Simulation summary

AM05 gives Li2GeSe2S [Cc] (remark: doubtful: it includes the strain energy of another functional's geometry) a mixing enthalpy with respect to Cc Li2GeS3 and Cc Li2GeSe3 of 18.26 meV per atom.

AM05 predicts that Li2GeSeS2 [Cc] (remark: doubtful: it includes the strain energy of another functional's geometry) has a mixing enthalpy with respect to Cc Li2GeS3 and Cc Li2GeSe3 of 10.01 meV per atom.